DFT-HSE06 run on K5OBrCl2 (Immm) finished: calculated bandgap = 2.4 eV